Task: estimate the ωB97X-D3(BJ) result for the gas-phase abstraction NbF5 + SiCl3 → NbF4 + SiCl3F.
Answer: length of the reacting Nb–F bond in the first reactant 1.87 Å, Nb–F Mayer bond order in the first reactant (reacting bond) 0.93 and Hirshfeld partial charge on the Nb atom of the first reactant 1.16 e

Task: estimate the ωB97X-D3(BJ) result for gaseous NbF2 (name: niobium difluoride).
Answer: distance between the central Nb atom and a coordinating F atom 1.884 Å and F–Nb–F angle 161 °

Q: What does ωB97X-D3(BJ) give for the transition state of the gas-phase silylation NbF5 + Si2H6 → Nb(SiH3)F4 + SiH3F (singlet path)?
A: The r(Nb–F) for the bond being broken is 2.23 Å, the breaking-bond Nb-F MBO is 0.25, the silicon–silicon separation in the breaking bond is 2.53 Å, the MBO of the breaking Si–Si bond is 0.52, the Nb-Si distance (forming bond) is 2.61 Å and the Mayer bond order of the developing niobium–silicon bond is 0.74.

Q: What does ωB97X-D3(BJ) give for an intermediate in the gas-phase ligand-exchange reaction NbF5 + Al(CH3)2Cl → NbClF4 + Al(CH3)2F (singlet, both breaking and forming bonds present)?
A: The niobium–fluorine distance for the bond that the reaction cleaves is 2.07 Å, the Mayer bond index of the Nb-F bond that the reaction cleaves is 0.41, the aluminum–chlorine distance for the bond that the reaction cleaves is 2.33 Å, the Mayer bond index of the Al-Cl bond that the reaction cleaves is 0.53, the Nb–Cl distance (bond formed in the reaction) is 2.52 Å and the Mayer bond order for the niobium–chlorine bond established in the course of the reaction is 0.65.

Q: What does ωB97X-D3(BJ) give for the transition state for formation of Nb(SiH3)F4 and HF from NbF5 and SiH4 by homogeneous vapor-phase silylation (singlet reaction channel)?
A: The r(Nb–F) for the bond being broken is 2.22 Å, the breaking-bond Nb-F MBO is 0.38, the r(H–Si) for the bond being broken is 1.94 Å, the breaking-bond H-Si MBO is 0.26, the Nb-Si distance (forming bond) is 2.67 Å and the Mayer bond order of the developing niobium–silicon bond is 0.79.

Task: estimate the ωB97X-D3(BJ) result for the product complex (PC) for the abstraction NbF5(g) + H(g) → NbF4(g) + HF(g) (spin doublet).
Answer: niobium–fluorine distance for the bond that the reaction cleaves 2.40 Å, Mayer bond index of the Nb-F bond that the reaction cleaves 0.20, H–F distance (bond formed in the reaction) 0.94 Å and Mayer bond order for the hydrogen–fluorine bond established in the course of the reaction 0.90

Q: What does ωB97X-D3(BJ) give for the gas-phase insertion pathway from NbF5 + SiH2 to Nb(SiH2F)F4?
A: The r(Nb···F) in the product (cleaved bond) is 3.57 Å, the Mayer bond order between the formerly bonded Nb and F atoms in the product is 0.00, the d(Nb–Si) of the new bond in the product is 2.60 Å, the Mayer bond order between the newly bonded Nb and Si atoms in the product is 0.96, the d(Si–F) of the new bond in the product is 1.60 Å and the Mayer bond order between the newly bonded Si and F atoms in the product is 1.09.

Q: What does ωB97X-D3(BJ) give for the gas-phase insertion pathway from NbF5 + SiF2 to Nb(SiF3)F4?
A: The length of the reacting Nb–F bond in the first reactant is 1.87 Å, the Nb–F Mayer bond order in the first reactant (reacting bond) is 0.93 and the Hirshfeld partial charge on the Nb atom of the first reactant is 1.16 e.

Task: estimate the ωB97X-D3(BJ) result for the product complex of the gas-phase protolysis NbF5 + HI → NbF4I + HF (singlet).
Answer: niobium–fluorine distance for the bond that the reaction cleaves 2.38 Å, Mayer bond index of the Nb-F bond that the reaction cleaves 0.24, hydrogen–iodine distance for the bond that the reaction cleaves 2.59 Å, Mayer bond index of the H-I bond that the reaction cleaves 0.07, Nb–I distance (bond formed in the reaction) 2.72 Å and Mayer bond order for the niobium–iodine bond established in the course of the reaction 1.02

Q: What does ωB97X-D3(BJ) give for the protonolysis reaction NbF5 + HN(CH3)2 → Nb(N(CH3)2)F4 + HF in the gas phase?
A: The length of the reacting Nb–F bond in the first reactant is 1.87 Å, the Nb–F Mayer bond order in the first reactant (reacting bond) is 0.93, the Hirshfeld partial charge on the Nb atom of the first reactant is 1.16 e, the r(H-N) for the reacting bond of reactant 2 is 1.01 Å and the Mayer's bond order for the reacting hydrogen-nitrogen bond in the second-listed reactant is 0.98.

Q: What does ωB97X-D3(BJ) give for the pre-reaction complex of the gas-phase protolysis NbF5 + N2H4 → Nb(NH2NH)F4 + HF (S = 0)?
A: The niobium–fluorine distance for the bond that the reaction cleaves is 1.88 Å, the Mayer bond index of the Nb-F bond that the reaction cleaves is 0.90, the hydrogen–nitrogen distance for the bond that the reaction cleaves is 1.02 Å, the Mayer bond index of the H-N bond that the reaction cleaves is 0.98, the Nb–N distance (bond formed in the reaction) is 2.31 Å and the Mayer bond order for the niobium–nitrogen bond established in the course of the reaction is 0.52.

Task: estimate the ωB97X-D3(BJ) result for gaseous NbF2Cl2⁺ (singlet, cation of: dichlorodifluoroniobium).
Answer: distance between the central Nb atom and a coordinating F atom 1.794 Å, distance between the central Nb atom and a coordinating Cl atom 2.183 Å, Cl–Nb–Cl angle 109 °, chlorine–niobium–fluorine angle 109 ° and F–Nb–F angle 111 °

Task: estimate the ωB97X-D3(BJ) result for gaseous NbF2Cl⁻ (quartet, anion of: chlorodifluoroniobium) (remark: a ground state's spin is unsure).
Answer: distance between the central Nb atom and a coordinating F atom 1.972 Å, internuclear separation R(Nb–Cl) 2.431 Å, chlorine–niobium–fluorine angle 122 ° and F–Nb–F angle 115 °